## methylated amorphous SiO2 with 2.8 Si-CH3/nm² and 1.4 OH/nm² (model of SiOCH), triisobutylaluminium adsorbed, 1.45 nm² cell
r²SCAN+rVV10 results
remark: crowded by its periodic images; one patch of a glass that a learned potential made; the slab may have a lower form
Δμ_z of the cell on adsorption, with z along the outward normal and positive meaning positive end outward: -0.55 e Å
ZPE correction to the adsorption energy: 0.06 eV
adsorption entropy ΔS_ads at 250 °C and 1 bar, harmonic approximation: -230 J/(mol K)